| Crystal | Space group | Method | Computed lowest direct band-gap energy E_dir [eV] |
|---|---|---|---|
| TiSiC2 | P3m1, No. 156 | GW (G₀W₀@PBE) | 1.682 |
| KMgSb | P4/nmm, No. 129 | DFT-PBEsol | 1.338 |